| Crystal | Symmetry | System | Functional | Remark | Result |
|---|---|---|---|---|---|
| Nb2Ta2AlGa | P-6m2 | 1 + 1 superlattice | TASK | - | N(E) within ~0.4 eV of EF 0.619 states/eV per atom |
| TaRh2Ni | Amm2, No. 38 | - | PBEsol | doubtful: the average over energy may be far from the value at the Fermi level itself, and can even change the other way | N(E) within ~0.4 eV of EF 0.700 states/eV per atom |
| ZrTiSi | P4/nmm, No. 129 | superlattice with a 1 + 1 repeat | AM05 | - | N(E) within ~0.4 eV of EF 0.841 states/eV per atom |
| Ag4Au2InSn | P3m1, No. 156 | superlattice with a 2 + 2 repeat | PBEsol+D3(BJ) | - | N(E) within ~0.4 eV of EF 0.321 states/eV per atom |
| SnSb (tin antimonide) | Pmma, No. 51 | superlattice with a 1 + 1 repeat | HSE06 | - | N(E) within ~0.4 eV of EF 0.396 states/eV per atom |
| Co2Al2SiGe | P4/nmm, No. 129 | superlattice with a 2 + 2 repeat | r2SCAN | doubtful: a missing or small moment may come from starting with too little spin, or none | N(E) within ~0.4 eV of EF 0.491 states/eV per atom |
| AlAg | P-3m1, No. 164 | superlattice with a 2 + 2 repeat | PBEsol | - | N(E) within ~0.4 eV of EF 0.292 states/eV per atom; arithmetic mean of the Voigt and Reuss shear moduli 26.42 GPa; Young's modulus E in the Hill approximation 72.90 GPa; Poisson's ratio (Voigt–Reuss–Hill average) 0.380; polycrystalline P-wave velocity 4.456 km s⁻¹; isotropic aggregate VS 1.964 km s⁻¹ |
| Ca3MgN | Pm-3m, No. 221 | - | PBEsol | - | N(E) within ~0.4 eV of EF 0.692 states/eV per atom; arithmetic mean of the Voigt and Reuss shear moduli 31.04 GPa; Young's modulus E in the Hill approximation 75.79 GPa; c11 82.15 GPa; c12 26.74 GPa; c44 33.49 GPa |